the sublimation In2(C5H9O2)2(C4H9)4(s) → In2(C5H9O2)2(C4H9)4(g) (C5H9O2 has SMILES [O-]CC1CCCO1, C4H9 has SMILES [CH2-]C(C)C), molecular crystal, space group P-1, 1 formula unit per primitive cell, hypothetical packing copied from the Al analogue; r²SCAN-D4//rev-vdW-DF2 (remark: the same calculation in rev-vdW-DF2 missed its lab check on differences between like compounds); static sublimation energy (no vibrations): 148.9 kJ/mol; sublimation enthalpy at 298 K: 146.2 kJ/mol; D4 dispersion part of the static sublimation energy: 102.7 kJ/mol
solid Ca(C9H18N)2(tmeda) (C9H18N has SMILES CC1(C)CCCC(C)(C)[N-]1), crystal of discrete molecules packed in C2/c, 2 f.u. in the primitive cell; r²SCAN-D4//rev-vdW-DF2 (remark: the same calculation in rev-vdW-DF2 missed its lab check on differences between like compounds); static sublimation energy (no vibrations): 138.4 kJ/mol; sublimation enthalpy at 298 K (estimated as the static energy minus 2RT): 133.4 kJ/mol; D4 dispersion part of the static sublimation energy: 91.5 kJ/mol
solid Ni(C9H21Si2)2 (C9H21Si2 has SMILES C[Si](C)(C)C=C[CH-][Si](C)(C)C), crystalline molecular solid, P21/c, 4 formula units per primitive unit cell, crystallographic disorder removed in the model; r²SCAN-D4//rev-vdW-DF2 (remark: the same calculation in rev-vdW-DF2 missed its lab check on differences between like compounds); static sublimation energy (no vibrations): 110.9 kJ/mol; sublimation enthalpy at 298 K (estimated as the static energy minus 2RT): 105.9 kJ/mol; D4 dispersion part of the static sublimation energy: 83.3 kJ/mol
sublimation In2(C7H16NO)2(tBu)4(s) → In2(C7H16NO)2(tBu)4(g) (C7H16NO has SMILES CC(C)(C)NCCC[O-]), hypothetical molecular crystal isostructural with the Ga analogue, space group C2/c, 4 f.u. per primitive cell, ordered approximation to a disordered crystal; r²SCAN-D4//rev-vdW-DF2 (remark: the same calculation in rev-vdW-DF2 missed its lab check on differences between like compounds); static sublimation energy (no vibrations): 149.7 kJ/mol; sublimation enthalpy at 298 K (estimated as the static energy minus 2RT): 144.8 kJ/mol; D4 dispersion part of the static sublimation energy: 109.5 kJ/mol
solid Y(hmds)(C5Me5)2, molecular crystal, space group P-3, 6 formula units per primitive cell, hypothetical packing copied from the La analogue; rev-vdW-DF2 (remark: this method missed its lab check on differences between like compounds; this functional's sublimation energies depend on the pseudopotentials); static sublimation energy (no vibrations): 147.1 kJ/mol; sublimation enthalpy at 298 K (estimated as the static energy minus 2RT): 142.2 kJ/mol; energy to separate the crystal into unrelaxed molecules: 156.0 kJ/mol; energy change of a free molecule on relaxing from its shape in the crystal: -8.9 kJ/mol
solid Cu3(C9H24N3Si2)2(hmds) (C9H24N3Si2 has SMILES CN(C)C(=N[Si](C)(C)C)[N-][Si](C)(C)C), crystal of discrete molecules packed in C2/c, 2 f.u. in the primitive cell; r²SCAN+rVV10//rev-vdW-DF2 (remark: the same calculation in rev-vdW-DF2 missed its lab check on differences between like compounds); static sublimation energy (no vibrations): 176.4 kJ/mol; sublimation enthalpy at 298 K: 174.5 kJ/mol
solid Pt(cod)(Me)Br, molecules packed in space group P212121, Z(primitive) = 4; PBE0-D4//rev-vdW-DF2 (remark: the same calculation in rev-vdW-DF2 missed its lab check on differences between like compounds); static sublimation energy (no vibrations): 107.5 kJ/mol; sublimation enthalpy at 298 K: 104.0 kJ/mol; D4 dispersion part of the static sublimation energy: 97.0 kJ/mol
the sublimation 1/4 K4(OSiMe3)4(s) → KC3H9OSi(g), molecular crystal, space group F-43c, 2 formula units per primitive cell; r²SCAN+rVV10//rev-vdW-DF2 (remark: the same calculation in rev-vdW-DF2 missed its lab check on differences between like compounds); static sublimation energy (no vibrations): 193.8 kJ/mol; sublimation enthalpy at 298 K: 188.2 kJ/mol
solid C6H12BNO3 (SMILES C1C[N+]23CCO[B-]2(O1)OCC3), molecular crystal, space group Pca21, 4 formula units per primitive cell; rev-vdW-DF2 (remark: this method missed its lab check on differences between like compounds; the molecule's bonding changes as it leaves the crystal; this functional's sublimation energies depend on the pseudopotentials); static sublimation energy (no vibrations): 124.3 kJ/mol; sublimation enthalpy at 298 K: 117.4 kJ/mol; energy to separate the crystal into unrelaxed molecules: 132.3 kJ/mol; energy change of a free molecule on relaxing from its shape in the crystal: -8.0 kJ/mol
sublimation Al2(hmds)2(Me)2(NH2)2(s) → Al2(hmds)2(Me)2(NH2)2(g), molecular solid in P21/c, primitive cell of 2 formula units, assumed to pack like the corresponding gallium compound; r²SCAN-D4//rev-vdW-DF2 (remark: the same calculation in rev-vdW-DF2 missed its lab check on differences between like compounds); static sublimation energy (no vibrations): 140.8 kJ/mol; sublimation enthalpy at 298 K: 136.5 kJ/mol; D4 dispersion part of the static sublimation energy: 96.4 kJ/mol
solid Sr(C13H23)2(thf) (C13H23 has SMILES C=C(C=C([CH2-])C(C)(C)C)C(C)(C)C), molecular crystal, space group P-1, 4 formula units per primitive cell; r²SCAN-D4//rev-vdW-DF2 (remark: the same calculation in rev-vdW-DF2 missed its lab check on differences between like compounds); static sublimation energy (no vibrations): 144.4 kJ/mol; sublimation enthalpy at 298 K (estimated as the static energy minus 2RT): 139.5 kJ/mol; D4 dispersion part of the static sublimation energy: 99.7 kJ/mol
solid Ni(thd)2(C7H18N2) (C7H18N2 has SMILES CN(C)CCCN(C)C), crystalline molecular solid, P21/c, 4 formula units per primitive unit cell, crystallographic disorder removed in the model; r²SCAN+rVV10//rev-vdW-DF2 (remark: the same calculation in rev-vdW-DF2 missed its lab check on differences between like compounds); static sublimation energy (no vibrations): 155.4 kJ/mol; sublimation enthalpy at 298 K (estimated as the static energy minus 2RT): 150.5 kJ/mol
solid Cr(hmds)2(tmeda), molecular crystal, space group C2/c, 4 formula units per primitive cell; rev-vdW-DF2 (remark: this method missed its lab check on differences between like compounds; this functional's sublimation energies depend on the pseudopotentials); static sublimation energy (no vibrations): 155.8 kJ/mol; sublimation enthalpy at 298 K (estimated as the static energy minus 2RT): 150.8 kJ/mol; energy to separate the crystal into unrelaxed molecules: 162.0 kJ/mol; energy change of a free molecule on relaxing from its shape in the crystal: -6.2 kJ/mol
sublimation Ta2(C3H9NSi)2(NMe2)6(s) → Ta2(C3H9NSi)2(NMe2)6(g) (C3H9NSi has SMILES C[Si](C)(C)[N-2]), crystal of discrete molecules packed in P-1, 6 f.u. in the primitive cell; PBE0-D4//rev-vdW-DF2 (remark: the same calculation in rev-vdW-DF2 missed its lab check on differences between like compounds); static sublimation energy (no vibrations): 112.0 kJ/mol; sublimation enthalpy at 298 K (estimated as the static energy minus 2RT): 107.0 kJ/mol; D4 dispersion part of the static sublimation energy: 132.2 kJ/mol
solid Lu(C10H10F7O2)3(bipy) (C10H10F7O2 has SMILES CC(C)(C)C(=O)C=C([O-])C(F)(F)C(F)(F)C(F)(F)F), molecular solid in P21/c, primitive cell of 4 formula units, assumed to pack like the corresponding dysprosium compound; rev-vdW-DF2 (remark: this method missed its lab check on differences between like compounds; this functional's sublimation energies depend on the pseudopotentials); static sublimation energy (no vibrations): 195.8 kJ/mol; sublimation enthalpy at 298 K (estimated as the static energy minus 2RT): 190.8 kJ/mol; energy to separate the crystal into unrelaxed molecules: 213.0 kJ/mol; energy change of a free molecule on relaxing from its shape in the crystal: -17.2 kJ/mol
sublimation Al2(CH2SiMe3)4(OiPr)2(s) → Al2(CH2SiMe3)4(OiPr)2(g) (CH2SiMe3 has SMILES C[Si](C)(C)[CH2-]), molecular solid in P-1, primitive cell of 2 formula units, assumed to pack like the corresponding indium compound; PBE0-D4//rev-vdW-DF2 (remark: the same calculation in rev-vdW-DF2 missed its lab check on differences between like compounds); static sublimation energy (no vibrations): 133.2 kJ/mol; sublimation enthalpy at 298 K (estimated as the static energy minus 2RT): 128.3 kJ/mol; D4 dispersion part of the static sublimation energy: 161.4 kJ/mol